DFT results

Q: What does PBEsol give for trigonal ZrPd2O6 in P-31m (+1% axial strain along [1-100] at fixed cross-section)?
A: The elastic strain energy is 1.204 meV per atom and the σ_uniaxial (tensile > 0) is 3.436 GPa.